Simulation summary

When Ba₂KRbP₂ [P4̄m2] (1/1 superlattice) is calculated with HSE06, the density is 3.346 g/cm³, the mean distance to the nearest neighbour is 3.330 Å, the lattice constant a is 5.450 Å, the lattice constant c is 7.705 Å, the mean distance from K to its 4 nearest neighbours is 3.315 Å and the mean distance from Rb to its 4 nearest neighbours is 3.359 Å.
When CdCoNd₂Mg [P4/mmm] is calculated with PBEsol, the density is 6.502 g/cm³, the mean distance to the nearest neighbour is 2.693 Å, the lattice constant a is 4.962 Å, the lattice constant c is 5.022 Å and the mean distance from Nd to its 2 nearest neighbours is 2.481 Å.
When BiHg₂SbAs₂ [Pm] (1/1 superlattice) is calculated with PBEsol, the density is 9.121 g/cm³, the mean distance to the nearest neighbour is 2.828 Å, the lattice constant a is 6.359 Å, the lattice constant b is 3.956 Å, the lattice constant c is 6.854 Å and the β of the conventional cell is 111.4 °.
We ran r2SCAN+rVV10 on WReTe₄ [P6̄m2] (1/1 superlattice) and found that its density is 9.368 g/cm³, its mean distance to the nearest neighbour is 2.713 Å, its lattice constant a is 3.594 Å, its lattice constant c is 13.95 Å, its mean distance from W to its 6 nearest neighbours is 2.736 Å and its mean distance from Re to its 6 nearest neighbours is 2.690 Å.
We ran r2SCAN on BaSrCd2Sb4 [P4mm] (3 + 3 superlattice) and found that its density is 6.204 g/cm³, its mean distance to the nearest neighbour is 3.158 Å, its lattice constant a is 4.551 Å, its lattice constant c is 36.33 Å, its mean distance from Ba to its 12 nearest neighbours is 3.773 Å and its mean distance from Sr to its 12 nearest neighbours is 3.646 Å.
When NiCoSi₂ [Pmm2] (1/1 superlattice) is calculated with PBEsol, the density is 6.513 g/cm³, the mean distance to the nearest neighbour is 2.336 Å, the lattice constant a is 2.850 Å, the lattice constant b is 3.306 Å, the lattice constant c is 4.703 Å and the mean distance from Ni to its 10 nearest neighbours is 2.471 Å.
We ran r2SCAN on Ni₅Cu₅Ti₂ [Pmmm] (1/1 superlattice) and found that its density is 8.429 g/cm³, its mean distance to the nearest neighbour is 2.500 Å, its lattice constant a is 3.527 Å, its lattice constant b is 3.644 Å, its lattice constant c is 10.84 Å and its mean distance from Ni to its 12 nearest neighbours is 2.540 Å.
We ran r2SCAN on CrMn [P4/mmm] (3/3 superlattice) (remark: doubtful) and found that its density is 6.365 g/cm³, its mean distance to the nearest neighbour is 2.611 Å, its lattice constant a is 3.004 Å, its lattice constant c is 9.277 Å, its mean distance from Cr to its 8 nearest neighbours is 2.597 Å and its mean distance from Mn to its 8 nearest neighbours is 2.659 Å.
We ran PBEsol on MnFeW2P4 [P-6m2] (2 + 2 superlattice) and found that its density is 9.592 g/cm³, its mean distance to the nearest neighbour is 2.313 Å, its lattice constant a is 3.230 Å, its lattice constant c is 23.08 Å, its mean distance from Fe to its 6 nearest neighbours is 2.233 Å and its mean distance from Mn to its 6 nearest neighbours is 2.302 Å.
When Ir3NiAu [P2/c] (2 + 2 superlattice) is calculated with r2SCAN, the density is 19.32 g/cm³, the mean distance to the nearest neighbour is 2.643 Å, the lattice constant a is 11.23 Å, the lattice constant b is 5.459 Å, the lattice constant c is 4.717 Å and the β of the conventional cell is 98.08 °.
When InAgSTe [R3m] is calculated with r2SCAN, the density is 5.392 g/cm³, the mean distance to the nearest neighbour is 2.631 Å, the lattice constant a is 4.374 Å, the lattice constant c is 21.32 Å and the mean distance from S to its 4 nearest neighbours is 2.643 Å.
When Nb₂PB [P6₃/mmc] is calculated with PBEsol, the density is 6.838 g/cm³, the mean distance to the nearest neighbour is 2.341 Å, the lattice constant a is 3.310 Å, the lattice constant c is 11.65 Å and the mean distance from B to its 6 nearest neighbours is 2.273 Å.